DFT results

rhombohedral CaMgS2 in No. 166, lithium substitutional on magnesium (LiMg) by r2SCAN, against HSE06's band edges => depth of the donor charge transition level from the CBM 3.80 eV, dopant acceptor level above the valence band maximum 0.29 eV, energy separation between the deepest defect level and the nearest band edge 0.29 eV
HfN/2.83 nm HfO2/0.5 nm SiO2 (cap plane: 1 Al, O plane: 2 C + 1 N) by VASP (PBE) => gate voltage at threshold 0.315 V, common logarithm of the gate leakage current per unit area -7.54 A/cm², channel charge per unit area 5.67 10¹²/cm², effective work function 4.52 eV
Pd-on-Pd(100) growth (substrate temperature 345 K, deposition rate 0.001 ML/s) by DFT (PBE) => terrace migration barrier 0.730 eV
tetragonal BaCdI4 in No. 125, (001) surface by r2SCAN+rVV10 => semilocal ionisation potential IP = E_vac − E_V 6.39 eV, χ (semilocal DFT) 3.30 eV